Computed values

monoclinic HfO2 (P21/c), interstitial H, net spin 1 μB at charge 0 and 0 μB at charge -1 by DD-r2SCAN (remark: one charge is never the lowest (negative U); such barriers missed their lab check, and real ones can be far lower) → ΔE_b for electron capture, q = 0 (classical, from potential energy curves along the configuration coordinate) 0.35 eV, electron capture barrier from Marcus theory (initial charge state 0) 0.28 eV
diamond cubic Si (Fd-3m), Re on Si's site, net spin 2 μB at charge +1 and 1 μB at charge 0 by r2SCAN meta-GGA (remark: one charge would lose its carrier to a band; such barriers missed their lab check, and real ones can be far lower) → classical barrier for hole capture at charge state 0 (configuration-coordinate diagram) 0.19 eV, activation barrier for capture of a hole at charge 0, Marcus model 0.20 eV
β-trisilicon tetranitride, Ge replacing Si, spin magnetic moments of 0 and 1 μB in charge states 0 and -1, respectively by DD-r2SCAN (remark: one charge is never the lowest (negative U); the carrier changes its orbital on the way; from an extrapolated curve; such barriers missed their lab check, and real ones can be far lower) → ΔE_b for electron capture, q = 0 (classical, from potential energy curves along the configuration coordinate) 0.13 eV, electron capture barrier from Marcus theory (initial charge state 0) 0.14 eV
wurtzite GaN (P63mc), Os on Ga's site, net spin 1 μB at charge +2 and 0 μB at charge +1 by DD-r2SCAN (remark: such barriers missed their lab check, and real ones can be far lower) → ΔE_b for electron capture, q = +2 (classical, from potential energy curves along the configuration coordinate) 1.81 eV, electron capture barrier from Marcus theory (initial charge state +2) 1.76 eV, activation barrier for capture of a hole at charge +1, Marcus model 0.25 eV
monoclinic indium gallium zinc oxide (#10), N replacing O, cation-ordered model, O sublattice site surrounded by 2 Ga + 2 Zn at 2.03 Å on average, spin moment 2 μB at charge +1 and 1 μB at charge 0, higher-energy local minimum at charge +1 by HSE06 hybrid DFT (remark: one charge is never the lowest (negative U); such barriers missed their lab check, and real ones can be far lower) → ΔE_b for electron capture, q = +1 (classical, from potential energy curves along the configuration coordinate) 0.85 eV
zinc-blende SiGe (F-43m), interstitial C, an ordered alloy, net spin 0 μB at charge 0 and 1 μB at charge -1 by DD-r2SCAN (remark: from an extrapolated curve; such barriers missed their lab check, and real ones can be far lower) → classical barrier for hole capture at charge state -1 (configuration-coordinate diagram) 0.64 eV
alpha-quartz SiO2 (P3221), Se on O's site, net spin 2 μB at charge +2 and 1 μB at charge +1, in a metastable form at charge +2 by HISS (remark: the carrier changes its orbital on the way; one vibration describes it poorly; such barriers missed their lab check, and real ones can be far lower) → classical barrier for hole capture at charge state +1 (configuration-coordinate diagram) 0.30 eV, activation barrier for capture of a hole at charge +1, Marcus model 0.03 eV
4H-SiC (P63mc), Cd on Si's site, on the hexagonal site of Si, net spin 1 μB at charge -1 and 0 μB at charge -2 by HISS (remark: such barriers missed their lab check, and real ones can be far lower) → ΔE_b for electron capture, q = -1 (classical, from potential energy curves along the configuration coordinate) 1.39 eV, electron capture barrier from Marcus theory (initial charge state -1) 1.70 eV, activation barrier for capture of a hole at charge -2, Marcus model 1.05 eV
monoclinic gallia, Ag replacing Ga, Ga site type: 6 × O at mean 2.00 Å, spin polarization 1 μB at q = -1 and 0 μB at q = -2 by HSE06 hybrid DFT (remark: the host also self-traps holes; from an extrapolated curve; such barriers missed their lab check, and real ones can be far lower) → classical barrier for hole capture at charge state -2 (configuration-coordinate diagram) 1.28 eV